Calculated properties

The reaction Ge-Ge + H2 → Ge-H + H-Ge of one molecule with one Ge-Ge bond in GeSe (amorphous) (at one 2.65 Å bond picked for a low transition state, with the attacked Ge bonded to 2 Se and 2 Ge, and the leaving Ge to 2 Se and 2 Ge at angles of 92°, 114° and 116° to the bond, with the molecule beside it, before it reacts) was studied in r2SCAN+rVV10 (remark: a learned potential made the glass), where its distance between the attacked and leaving Ge atoms equals 2.63 Å, its d(Ge–H) between the attacked atom and the attacking atom from the molecule equals 2.77 Å, its H···H distance (attacking atom of the molecule to transferred atom) equals 0.75 Å and its distance between the leaving-group germanium and the transferring hydrogen equals 3.02 Å.